Simulation summary

When conduction-band electrons in Hf2TeS6 (C2/m, monoclinic) is calculated with HSE06+SOC, the peak τ-scaled power factor σS²/τ at room temperature is 8.2 ×10¹⁰ W/(m K² s), the peak τ-scaled power factor σS²/τ at 600 K is 20 ×10¹⁰ W/(m K² s) and the peak τ-scaled power factor σS²/τ at 900 K is 37 ×10¹⁰ W/(m K² s).

We ran r²SCAN+SOC on mobile holes (h⁺) in MgCuAs (P4/nmm, tetragonal) (remark: The undoped crystal's own electrons and holes change the coefficient by 10 μV/K or more up to 10¹⁹ per cm³ at 300 K, up to 10²⁰ at 600 K and up to 10²⁰ at 900 K, and the second set's often at heavier doping and lower temperature too. Those values hang on the gap, and on giving electrons and holes the same relaxation time. r2SCAN usually makes a gap too narrow. HSE06 gives these bands a gap of 0.16 eV) and found that its peak τ-scaled power factor σS²/τ at room temperature is 12 ×10¹⁰ W/(m K² s), its peak τ-scaled power factor σS²/τ at 600 K is 30 ×10¹⁰ W/(m K² s) and its peak τ-scaled power factor σS²/τ at 900 K is 46 ×10¹⁰ W/(m K² s).